Computed values

According to DFT (PBEsol), a (010) film of TiSi (about 8 Å thick) has a lattice parameter along the a axis of 3.615 Å, a b-axis length of 3.783 Å, an average distance from each atom to its closest neighbor of 2.617 Å and a separation of the outermost nuclei along the surface normal of 6.160 Å.

At the r2SCAN meta-GGA level, Zr2NbC2N in P-3m1 shows a lattice parameter along the a axis of 3.256 Å and a c-axis lattice parameter of 7.917 Å.